DFT results

| Compound | Case | Theory | Clamped-ion term e33^(0) [C/m2] | e33^int [C/m2] | Elastic stiffness coefficient C33, clamped-ion contribution [GPa] |
|---|---|---|---|---|---|
| wurtzite-type AlN | (0001) film at +3% biaxial strain, single domain | r2SCAN+rVV10 | -0.27 | 2.40 | 414 |
| wurtzite AlN with Lu on 33.3% of the cation sites | stress-free, one quasi-random Al32Lu16N48 cell, single domain | r2SCAN+rVV10 | -0.49 | 2.65 | 369 |